Simulation summary

orthorhombic Co4Zn4Sn2SiGe in Imm2 / vdW-DF-cx / electronic density of states near the Fermi level (within about 0.4 eV) 0.596 states/eV per atom
trigonal tantalum disilicide (TaSi2) in P3212, La on the Ta site, 1 in 9 / hybrid DFT (HSE06) / electronic density of states near the Fermi level (within about 0.4 eV) 0.223 states/eV per atom
hexagonal Ti4BiN2S in P-6m2, Sn on the Ti site (site 1 of 2), 1 in 16 / hybrid DFT (HSE06) / electronic density of states near the Fermi level (within about 0.4 eV) 0.370 states/eV per atom
monoclinic LaYb3S6 in P21/m / hybrid DFT (HSE06) / electronic density of states near the Fermi level (within about 0.4 eV) 0.773 states/eV per atom
MgAg2Sn in P4/mmm, Pb substituting for Sn, 1 in 8 / DFT (r2SCAN) / electronic density of states near the Fermi level (within about 0.4 eV) 0.283 states/eV per atom
C11b molybdenum digermanide, Zn on the Ge site, 1 in 18 / DFT (LDA) (remark: doubtful: the average over energy may be far from the value at the Fermi level itself, and can even change the other way) / electronic density of states near the Fermi level (within about 0.4 eV) 0.327 states/eV per atom
orthorhombic Sr2AuZn4Ge3 in C222, La on the Sr site, 1 in 6 / DFT-PBEsol / electronic density of states near the Fermi level (within about 0.4 eV) 0.302 states/eV per atom
SrAu6Ga4 in P-6m2, Sn substituting for Ga (9-fold site), 1 in 12 / DFT-PBEsol / electronic density of states near the Fermi level (within about 0.4 eV) 0.329 states/eV per atom
HfMn2Ga5 in C2/m, Ta substituting for Hf, 1 in 4 / DFT (r2SCAN) / electronic density of states near the Fermi level (within about 0.4 eV) 0.353 states/eV per atom / spin polarisation in the vicinity of the Fermi level -11.29 % / net spin magnetic moment per cell 24.04 μB / max. atomic spin moment m_s 3.270 μB
monoclinic La2Te5 in P21/m, Se on the Te site (site 5 of 5), 1 in 20 / HSE12s / electronic density of states near the Fermi level (within about 0.4 eV) 0.198 states/eV per atom
tetragonal SrIn8 in I4/mmm, neutral Sr self-interstitial, 27-atom cell / hybrid DFT (HSE06) (remark: doubtful: the cells may differ in a second way, such as a distortion that only some of them made, so their differences needn't come from the stated change) / electronic density of states near the Fermi level (within about 0.4 eV) 0.379 states/eV per atom
tetragonal La8Sb5Te in I-4, Pb on the Sb site (site 2 of 2), 1 in 10 / r²SCAN+SOC / electronic density of states near the Fermi level (within about 0.4 eV) 0.915 states/eV per atom